First-principles data

Q: What does HISS give for a Si vacancy near the SiO<sub>2</sub>/4H-SiC(0001) and (000-1) interfaces (5.8 Å from interface 1 toward the 4H-SiC bulk, Si face (0001) of 4H-SiC in contact with SiO<sub>2</sub>, C-coordinated site, CN = 4) (remark: one site in one model; the same calculation in HSE06 missed its lab check)?
A: The (-2/-3) charge transition level above the VBM of 4H-SiC is 3.44 eV.